crystal & case & theory & remark & bulk-referenced EA on the higher-vacuum-level side of the slab [eV] & electron affinity χ of the lower-E$_{vac}$ face, referenced to the bulk conduction band minimum [eV] \\
\hline
freestanding (100)-oriented monoclinic HfO$_{2}$ (P21/c) thin film with a thickness of 6 cation layers & 27 Å² surface cell, each side modified by 1 × (−3 O, +2 N) & r2SCAN+rVV10 & not checked against measurements; the k-mesh can miss a band edge & 1.53 & 1.42 \\
a free-standing (010) film of 6 cation layers cut from monoclinic (P21/c) Hf0.5Zr0.5O2 & Hf and Zr in alternate planes, with 1 H2O taken up on each face per 27 Å² cell & r2SCAN+rVV10 & not checked against measurements; sensitive to the arrangement of H; the k-mesh can miss a band edge & 2.83 & 2.60 \\